SevenNet-0 (machine-learned potential) predicts that In2GaAlAs4 (Cm) has a V/N of 27 A^3/atom.

DFT-PBE predicts that PdAs2O6 (P-31m, #162) has a V/N of 11 A^3/atom.